Computed values

With r2SCAN+rVV10, we obtain for antimony-doped wurtzite AlN (4.17% of cation sites) (0 GPa, one Al46Sb2N48 quasirandom supercell, lowest of the unconstrained ferroelectric switching paths found, 48 formula units) (remark: not checked against measurements; may not be the barrier out of the starting state; the saddle is unconfirmed) a polarization switching barrier of 87.2 meV per formula unit.
With HSE06 on r2SCAN+rVV10 geometries, we obtain for cadmium-doped wurtzite ZnS (25% of cation sites) (zero external stress, single Zn36Cd12S48 SQS cell, concerted ferroelectric switching via layered hexagonal geometry) (remark: not checked against measurements) a polarization switching barrier of 301.2 meV per formula unit.
Calculations on wurtzite ZnO co-doped with Li (4.17% of cation sites) and Al (4.17% of cation sites) (0 GPa, one Zn44Li2Al2O48 quasirandom supercell, lowest of the unconstrained ferroelectric switching paths found, 48 formula units) with DFT (r2SCAN) (remark: not checked against measurements) yield a polarization switching barrier of 56.1 meV per formula unit.
With DFT-PBEsol, we obtain for polar orthorhombic (Pca21) HfO2 with Y on 6.25% of the cation sites and Ta on 6.25% of the cation sites ((001) film at 0% biaxial strain, one quasi-random Hf28Y2Ta2O64 cell, lowest unconstrained path found for polarization reversal in 32 formula units) (remark: not checked against measurements) a polarization switching barrier of 35.8 meV per formula unit.
With HSE06 on r2SCAN+rVV10 geometries, we obtain for Pca2_1 ZrO2:Sr with 3.12% Sr on the cation sublattice and 1.56% compensating plus 3.12% uncompensated V_O on the O sublattice (zero stress, single Zr31SrO61 SQS, homogeneous polarization switching via Pbcm, O ions crossing the cation planes) (remark: not checked against measurements) a polarization switching barrier of 159.4 meV per formula unit.
Calculations on polar orthorhombic (Pca21) Hf0.5Zr0.5O2 ((011) film at -3% biaxial strain, one quasi-random Hf16Zr16O64 cell, uniform polarization reversal through the tetragonal structure) with r2SCAN+rVV10 (remark: not checked against measurements) yield a polarization switching barrier of 52.7 meV per formula unit, a spontaneous polarization P_s (half the switched charge along c) of 59.6 μC cm⁻² and a P_s along the film normal of 43.4 μC cm⁻².
Calculations on wurtzite AlN co-doped with Ca (8.33% of cation sites) and Zr (8.33% of cation sites) (uniform switching path through layered-hexagonal, (0001) film, ε_biax = +3%, one quasirandom Al40Ca4Zr4N48 cell) with DFT (LDA) (remark: not checked against measurements) yield a polarization switching barrier of 141.2 meV per formula unit, an E_reversed − E_initial (dopants fixed in place) of 7.7 meV per formula unit and a spontaneous polarization P_s (half the switched charge along c) of 103.7 μC cm⁻².
Calculations on the polar Pca2₁ phase of ZrO2 with 6.25 cat.% Lu and compensating vacancies on 1.56% of O sites (ε = 0% (biaxial), (111) film, Zr30Lu2O63 SQS supercell, uniform P reversal along the tetragonal-mediated path) with DFT-PBEsol (remark: not checked against measurements) yield a polarization switching barrier of 31.2 meV per formula unit, an E_reversed − E_initial (dopants fixed in place) of 8.2 meV per formula unit and a spontaneous polarization P_s (half the switched charge along c) of 49.6 μC cm⁻².
With DFT (r2SCAN), we obtain for the polar Pca2₁ phase of Hf0.5Zr0.5O2 with 12.5 cat.% Sc and compensating vacancies on 3.12% of O sites (0% biaxially strained (001) film, disorder represented by a single Hf14Zr14Sc4O62 SQS, concerted polarization flip, polar and spacer layers exchanging roles) (remark: not checked against measurements) a polarization switching barrier of 38.1 meV per formula unit, an E_reversed − E_initial (dopants fixed in place) of 26.6 meV per formula unit and a spontaneous polarization P_s (half the switched charge along c) of 39.5 μC cm⁻².
Calculations on ZrO2 (polar orthorhombic, No. 29) doped with Sr and W on 3.12% and 3.12% of the cation sites respectively (zero stress, single Zr30SrWO64 SQS, homogeneous polarization switching via Pbcm, O ions crossing the cation planes) with HSE06 on r2SCAN+rVV10 geometries (remark: not checked against measurements) yield a polarization switching barrier of 158.2 meV per formula unit.
With DFT-PBEsol, we obtain for wz-Al0.75Sc0.25N with O impurities on 6.25% of anion lattice sites, compensated by vacancies on 2.08% of cation lattice sites ((0001) film under -2% biaxial strain, one quasirandom Al35Sc12N45O3 supercell, lowest of the unconstrained polarization-reversal paths found, 48 f.u. reversed) (remark: not checked against measurements) a polarization switching barrier of 73.0 meV per formula unit.
With HSE06 on r2SCAN+rVV10 geometries, we obtain for polar orthorhombic (Pca21) Hf0.25Zr0.75O2 with Mg on 3.12% of the cation sites and compensating vacancies on 1.56% of the O sites (stress-free, one quasi-random Zr24Hf7MgO63 cell, uniform polarization reversal through the tetragonal structure) (remark: not checked against measurements) a polarization switching barrier of 37.4 meV per formula unit.
Calculations on HfO2 (polar orthorhombic, No. 29) doped with Y and V on 9.38% and 9.38% of the cation sites respectively (zero stress, single Hf26Y3V3O64 SQS, homogeneous polarization switching via Pbcm, O ions crossing the cation planes) with DFT (LDA) (remark: not checked against measurements) yield a polarization switching barrier of 108.2 meV per formula unit, an E_reversed − E_initial (dopants fixed in place) of 9.9 meV per formula unit and a spontaneous polarization P_s (half the switched charge along c) of 76.8 μC cm⁻².
With DFT (LDA), we obtain for Al0.75Sc0.25N (wurtzite), Zr content 6.25% of cation sites, compensating cation vacancies 2.08% of cation sites ((0001) film under +1% biaxial strain, one quasirandom Al32Sc12Zr3N48 supercell, lowest of the unconstrained polarization-reversal paths found, 48 f.u. reversed) (remark: not checked against measurements) a polarization switching barrier of 42.0 meV per formula unit.
With DFT (r2SCAN), we obtain for wurtzite GaN co-doped with Mg (16.7% of cation sites) and Si (16.7% of cation sites) ((0001) film under -2% biaxial strain, one quasirandom Ga32Mg8Si8N48 supercell, lowest of the unconstrained polarization-reversal paths found, 48 f.u. reversed) (remark: not checked against measurements) a polarization switching barrier of 107.3 meV per formula unit.
Calculations on the polar Pca2₁ phase of HfO2 with 12.5 cat.% Y and compensating vacancies on 3.12% of O sites ((001)-oriented film at -2% epitaxial strain, biaxial, one Hf28Y4O62 special quasirandom structure, uniform switching through the Pbcm phase, oxygen ions passing through the cation planes) with HSE06 on r2SCAN+rVV10 geometries (remark: not checked against measurements) yield a polarization switching barrier of 213.2 meV per formula unit.
With DFT (LDA), we obtain for the polar Pca2₁ phase of HfO2 with 6.25 cat.% La and compensating vacancies on 1.56% of O sites ((001)-oriented film at +3% epitaxial strain, biaxial, one Hf30La2O63 special quasirandom structure, uniform switching through the Pbcm phase, oxygen ions passing through the cation planes) (remark: not checked against measurements) a polarization switching barrier of 150.3 meV per formula unit, an E_reversed − E_initial (dopants fixed in place) of 7.1 meV per formula unit and a spontaneous polarization P_s (half the switched charge along c) of 69.6 μC cm⁻².
Calculations on HfO2 (polar orthorhombic, No. 29) doped with Mg and Nb on 6.25% and 12.5% of the cation sites respectively (unstressed, a single quasi-random Hf26Nb4Mg2O64 supercell, uniform P reversal in which polar and spacer layers trade places) with DFT (r2SCAN) (remark: not checked against measurements) yield a polarization switching barrier of 39.0 meV per formula unit, an E_reversed − E_initial (dopants fixed in place) of 1.9 meV per formula unit and a spontaneous polarization P_s (half the switched charge along c) of 51.1 μC cm⁻².
Calculations on the polar Pca2₁ phase of HfO2 with 6.25 cat.% In and compensating vacancies on 1.56% of O sites (ε = -2% (biaxial), (111) film, Hf30In2O63 SQS supercell, uniform P reversal along the tetragonal-mediated path) with DFT (r2SCAN) (remark: not checked against measurements; the tetragonal structure is distorted) yield a polarization switching barrier of 43.1 meV per formula unit, an E_reversed − E_initial (dopants fixed in place) of 5.1 meV per formula unit and a spontaneous polarization P_s (half the switched charge along c) of 51.4 μC cm⁻².
Calculations on polar Pca2₁ ZrO2 with cation-site Al and anion-site Cl fractions of 3.12% and 1.56% respectively (σ = 0, Zr31AlO63Cl SQS (one configuration), homogeneous P reversal through P4_2/nmc) with DFT (r2SCAN) (remark: not checked against measurements) yield a polarization switching barrier of 33.0 meV per formula unit, an E_reversed − E_initial (dopants fixed in place) of 24.9 meV per formula unit and a spontaneous polarization P_s (half the switched charge along c) of 42.7 μC cm⁻².
With r2SCAN+rVV10, we obtain for ZrO2 (polar orthorhombic, No. 29) doped with La and Nb on 6.25% and 6.25% of the cation sites respectively ((001) film under -2% biaxial strain, one quasirandom Zr28La2Nb2O64 supercell, lowest of the unconstrained polarization-reversal paths found, 32 f.u. reversed) (remark: not checked against measurements) a polarization switching barrier of 17.5 meV per formula unit.
With r2SCAN+rVV10, we obtain for ZrO2, polar orthorhombic phase (Pca21) ((011) film, 0% biaxial strain, homogeneous switching via Pbcm with O crossing the cation planes) (remark: not checked against measurements) a polarization switching barrier of 132.3 meV per formula unit, a spontaneous polarization P_s (half the switched charge along c) of 66.5 μC cm⁻² and a P_s along the film normal of 46.9 μC cm⁻².
With r2SCAN+rVV10, we obtain for wurtzite AlN co-doped with Ca (16.7% of cation sites) and Ti (16.7% of cation sites) ((0001) film under -3% biaxial strain, one quasirandom Al32Ca8Ti8N48 supercell, lowest of the unconstrained polarization-reversal paths found, 48 f.u. reversed) (remark: not checked against measurements) a polarization switching barrier of 60.1 meV per formula unit.
With DFT-PBEsol, we obtain for polar orthorhombic (Pca21) HfO2 with Al on 12.5% of the cation sites and W on 6.25% of the cation sites (stress-free, one quasi-random Hf26Al4W2O64 cell, uniform polarization reversal with oxygen crossing the cation planes, through Pbcm) (remark: not checked against measurements) a polarization switching barrier of 166.0 meV per formula unit, an E_reversed − E_initial (dopants fixed in place) of -0.2 meV per formula unit and a spontaneous polarization P_s (half the switched charge along c) of 80.6 μC cm⁻².